## Al4NiYGe2 in #166
r2SCAN results
mean Bader charge (Y): 1.71 e
mean Bader charge (Ni): -3.81 e
mean Bader charge (Al): 1.72 e
mean Bader charge (Ge): -2.38 e

## Ni2Hf2P3 in #12
r2SCAN results
mean Bader charge (Hf): 1.78 e
mean Bader charge (Ni): -0.01 e
mean Bader charge (P): -1.18 e

## Cu2PtIr3B3 in #38
r2SCAN results
mean Bader charge (Ir): -0.28 e
mean Bader charge (Pt): -0.43 e
mean Bader charge (Cu): 0.18 e
mean Bader charge (B): 0.30 e

## CuRuBa2N in #123
r2SCAN+rVV10 results
mean Bader charge (Ba): 1.20 e
mean Bader charge (Ru): -0.22 e
mean Bader charge (Cu): -0.81 e
mean Bader charge (N): -1.36 e

## NiFeCaGe2 in #119
r2SCAN results
mean Bader charge (Ca): 1.40 e
mean Bader charge (Fe): 0.22 e
mean Bader charge (Ni): -0.31 e
mean Bader charge (Ge): -0.65 e

## Pd6Y2Si in #225
r2SCAN results
mean Bader charge (Y): 1.84 e
mean Bader charge (Pd): -0.81 e
mean Bader charge (Si): 1.18 e

## KCN in Cc
r2SCAN results
mean Bader charge (K): 0.87 e
mean Bader charge (C): 0.69 e
mean Bader charge (N): -1.57 e

## Mo4V3Ti4 in #12
r2SCAN results
mean Bader charge (Ti): 0.95 e
mean Bader charge (V): 0.31 e
mean Bader charge (Mo): -1.19 e

## Ba3Yb2O5Cl2 in I4/mmm
r2SCAN results
mean Bader charge (Ba): 1.56 e
mean Bader charge (Yb): 2.07 e
mean Bader charge (O): -1.43 e
mean Bader charge (Cl): -0.82 e

## BiNi6Sc12 in #204
r2SCAN results
mean Bader charge (Sc): 1.25 e
mean Bader charge (Ni): -2.01 e
mean Bader charge (Bi): -2.13 e

## Co8Mo in #139
r2SCAN results
mean Bader charge (Mo): 0.51 e
mean Bader charge (Co): -0.06 e

## C2H12Br4HgN2O in #11
r2SCAN+rVV10 results
mean Bader charge (N): -1.13 e
mean Bader charge (H): 0.37 e
mean Bader charge (Hg): 0.70 e
mean Bader charge (C): 0.28 e
mean Bader charge (O): -1.22 e
mean Bader charge (Br): -0.56 e